DFT results

Task: estimate the HSE06 result for Cd4SSe3 (Pmn2_1, no. 31) (at a pressure of 6 GPa).
Answer: longest center-to-vertex distance in the Cd coordination polyhedron 2.582 Å and ΔV/V_0 -8.886 %

Q: What does r2SCAN give for Cs2CaCd2Se4 (C2/m) (-2% biaxial strain in the (010) plane)?
A: The longest center-to-vertex distance in the Cd coordination polyhedron is 2.764 Å and the lattice strain perpendicular to the (010) planes is 1.323 %.

Q: What does PBEsol give for Sr2CdO3 (Imm2) (+1.6% biaxial strain in the (001) plane)?
A: The longest center-to-vertex distance in the Cd coordination polyhedron is 2.529 Å and the lattice strain perpendicular to the (001) planes is -1.159 %.

Q: What does r2SCAN give for Zn7CdSe2Te6 (Pmm2, no. 25) ((010) plane strained biaxially by +0.8%)?
A: The longest center-to-vertex distance in the Cd coordination polyhedron is 2.791 Å and the lattice strain perpendicular to the (010) planes is -0.564 %.

Q: What does HSE06 give for Cd2SnO4 (dicadmium stannate) (Pbam, no. 55)?
A: The longest center-to-vertex distance in the Cd coordination polyhedron is 2.463 Å.

Task: estimate the HSE06 result for ZnCdSeTe (I2_12_12_1, no. 24).
Answer: longest center-to-vertex distance in the Cd coordination polyhedron 2.799 Å

Task: estimate the r2SCAN result for Ag3Cd2 (Immm, no. 71).
Answer: longest center-to-vertex distance in the Cd coordination polyhedron 3.092 Å

Task: estimate the r2SCAN result for HgCdSTe (Pmm2, no. 25) ((001) plane strained biaxially by -0.8%).
Answer: longest center-to-vertex distance in the Cd coordination polyhedron 2.810 Å and lattice strain perpendicular to the (001) planes 1.233 %

Q: What does HSE06 give for Hg2Cd4Se2TeS3 (C2, no. 5) (at a pressure of 2 GPa)?
A: The longest center-to-vertex distance in the Cd coordination polyhedron is 2.765 Å and the ΔV/V_0 is -3.490 %.

Q: What does r²SCAN+D3(BJ) give for Ca2CdIBr5 (Cm) (-1.2% uniaxial strain along [010])?
A: The longest center-to-vertex distance in the Cd coordination polyhedron is 2.942 Å and the average strain perpendicular to the loading direction is 0.326 %.

Q: What does HSE06 give for CdCu2SiS2Se2 (Fmm2, no. 42)?
A: The longest center-to-vertex distance in the Cd coordination polyhedron is 2.631 Å.

Task: estimate the r2SCAN result for Cd2ZnMgTe4 (Cm, no. 8) ((010) plane strained biaxially by +1.5%).
Answer: longest center-to-vertex distance in the Cd coordination polyhedron 2.881 Å and lattice strain perpendicular to the (010) planes -1.232 %

Q: What does r2SCAN give for CdZn3O2S2 (C2, no. 5) ((001) plane strained biaxially by +1%)?
A: The longest center-to-vertex distance in the Cd coordination polyhedron is 2.512 Å and the lattice strain perpendicular to the (001) planes is -1.196 %.

Task: estimate the HSE06 result for CdCu2SiSSe3 (Cm, no. 8) (+0.8% [100] uniaxial strain).
Answer: longest center-to-vertex distance in the Cd coordination polyhedron 2.681 Å and average strain perpendicular to the loading direction -0.281 %

Q: What does r2SCAN give for Rh2CdHg3 (Cmmm) (+3% uniaxial strain along [010])?
A: The longest center-to-vertex distance in the Cd coordination polyhedron is 3.054 Å and the average strain perpendicular to the loading direction is -0.992 %.

Task: estimate the HSE06 result for Be3CdS3Se (Pmm2, no. 25) (-3% [100] uniaxial strain).
Answer: longest center-to-vertex distance in the Cd coordination polyhedron 2.501 Å and average strain perpendicular to the loading direction 0.653 %

Q: What does HSE06 give for Zn3CdSe3Te (Pmm2, no. 25) (-1.2% [010] uniaxial strain)?
A: The longest center-to-vertex distance in the Cd coordination polyhedron is 2.643 Å and the average strain perpendicular to the loading direction is 0.354 %.

Q: What does r2SCAN give for ZnHg3CdSe5 (Imm2, no. 44)?
A: The longest center-to-vertex distance in the Cd coordination polyhedron is 2.647 Å.

Q: What does r2SCAN give for Hg4CdSe3Te2 (Imm2, no. 44) ((001) plane strained biaxially by +0.8%)?
A: The longest center-to-vertex distance in the Cd coordination polyhedron is 2.820 Å and the lattice strain perpendicular to the (001) planes is -1.240 %.

Q: What does r2SCAN give for Zn2CdSSe2 (Cm, no. 8) (+2% [100] uniaxial strain)?
A: The longest center-to-vertex distance in the Cd coordination polyhedron is 2.664 Å and the average strain perpendicular to the loading direction is -0.552 %.